First-principles data

When Cu4 La3 Pd4 [Immm] is calculated with DFT (PBEsol), the minimum optical phonon frequency ω_min at the Γ point (imaginary modes negative) is 35.93 cm^-1.